At the WC level, a Hg_{Ag} center in AgBiF5 (space group C2/c, #15) (1 in 4) (remark: doubtful: it includes the strain energy of another functional's geometry) shows a ΔE_sub of -1.18 eV.
At the r²SCAN level, Y3Sc2 (space group C2/c, #15) shows a minimum interatomic distance of 3.355 angstrom.
According to OFR2, a Cr_{Ir} center (site 1 of 2) in TaIr (space group Pmma, #51) (1 in 12) has an average DOS within approximately ±0.4 eV of the Fermi level of 0.795 states/eV per atom.
At the r2SCAN+rVV10 level, the (010) CaLaCuTe3 surface (space group P21/m, #11) (8.6 Å film) shows a surface energy σ of 0.70 J/m^2.
According to r²SCAN, the (100) surface of CaCo2Si2 (space group I4/mmm) (9.6 Å film) has a surface energy σ of 2.01 J/m^2.
According to MACE-MPA-0 (machine-learned potential), Y3Cu2 (space group Cmmm, #65) has a formation energy per atom of -0.18 eV atom⁻¹.
According to AM05, a Hg_{Al} center in hexagonal close-packed aluminum (1 in 48) (remark: doubtful: it includes the strain energy of another functional's geometry) has a ΔE_sub of 0.58 eV.
According to GGA-PBEsol, a Sb_{Hg} center in Ag2HgSiS4 (space group Pmn21, #31) (1 in 4) has a calculated HOMO-LUMO gap of 0.045 eV.
According to TM, Ta2W5Mo (space group Pbam) has an average DOS within approximately ±0.4 eV of the Fermi level of 0.423 states/eV per atom.
According to r2SCAN+rVV10, Mo substituting for In in In2Si2O7 (space group C2/m) (1 in 6) has a total magnetization of the cell of 3 Bohr magnetons and a largest atomic spin magnetic moment of 1.945 Bohr magnetons.
According to r²SCAN, CrFe2Rh3 (space group Cmmm, #65) has an average DOS within approximately ±0.4 eV of the Fermi level of 1.071 states/eV per atom, a spin polarization near the Fermi level of -2.25 % and a largest atomic spin magnetic moment of 3.104 Bohr magnetons.
According to optB86b-vdW, Sb substituting for Si in LiAlSi (space group F-43m) (1 in 16) (remark: doubtful: it includes the strain energy of another functional's geometry) has a ΔE_sub of 0.43 eV.
According to r²SCAN, the (100) Hf2WSi2 surface (space group P4/mbm, #127) (13.2 Å film) has an average nearest-neighbor distance of 2.553 angstrom, a film thickness measured between the outermost atomic centers of 12.01 angstrom and a minimum interatomic distance of 2.406 angstrom.
At the r²SCAN level, a neutral V_{Al} center (site 1 of 3) in InGa3Al4As8 (space group C2, #5) (32-atom cell, from the pure elements) shows a defect formation enthalpy ΔH_f of 4.09 eV.
According to optB88-vdW, a neutral Rh_{La} center in LaRhSn5 (space group P4/mmm, #123) (28-atom cell) has an average DOS within approximately ±0.4 eV of the Fermi level of 0.457 states/eV per atom.
At the r2SCAN+rVV10 level, CaZn3Al (space group I4mm, #107) shows an average DOS within approximately ±0.4 eV of the Fermi level of 0.390 states/eV per atom.